compound	space group	system	theory	remark	γ_surf [J/m2]
(10-10)-oriented hexagonal CoS surface	-	film 14.3 angstroms in thickness	HISS	doubtful: it includes the strain energy of another functional's geometry	0.61
(001)-oriented HfCoSi surface	Pnma	film 14.0 angstroms in thickness	DFT (r2SCAN)	-	2.87
(010)-oriented TaCo6Al5 surface	Cmmm	film 18.3 angstroms in thickness	DFT (r2SCAN)	doubtful	2.08
YMn2Si2	I4/mmm	(100) surface, 3.8 Å film	PBEsol+SOC	-	2.26
(100)-oriented BaAl2Ge2 surface	I4/mmm	film 6.4 angstroms in thickness	hybrid DFT (HSE06)	doubtful: it includes the strain energy of another functional's geometry	0.77
(100)-oriented RbSrCl2Br surface	P4/mbm	film 3.8 angstroms in thickness	DFT (r2SCAN)	-	0.28
(100)-oriented Cd2HgS3 surface	Cmc21	film 18.6 angstroms in thickness	hybrid DFT (HSE06)	-	0.36
Au2Ag7Ga2	C2/m	(110) surface, 13.9 Å film	DFT (r2SCAN)	doubtful: it includes the strain energy of another functional's geometry	0.80
(11-20)-oriented Ca2NiCu surface	R3m	film 4.0 angstroms in thickness	WC	-	1.07
Ti2CoAl	R3m	(11-20) surface, 5.7 Å film	DFT (PBEsol)	-	1.82
(110)-oriented Ti2NiAu surface	P4mm	film 11.1 angstroms in thickness	hybrid DFT (HSE06)	doubtful: it includes the strain energy of another functional's geometry	1.67
(100)-oriented Sc4Ru3Fe surface	I4/mmm	film 4.5 angstroms in thickness	MACE-MPA-0 (machine-learned potential)	-	1.51